Simulation summary

[LAK on r2SCAN geometries] melt-quenched amorphous InGaZnO4 (quench rate 3 K/ps), O atom (bonded to 1 In and 2 Ga; 2.91 Å from the defect) at interstitial H (charge -1; as a hydroxyl; nearest metals Ga at 2.3 Å, Ga at 2.5 Å, In at 2.7 Å, In at 2.9 Å and Ga at 2.9 Å) (remark: such values missed their lab check; a learned potential made the glass; it may ionize in a larger cell; metals trap two of the electrons, and in HSE06 such forms are almost never as stable as charge +1; includes a lasting rearrangement of the glass): quadrupole coupling C_Q of ¹⁷O = 5.42 MHz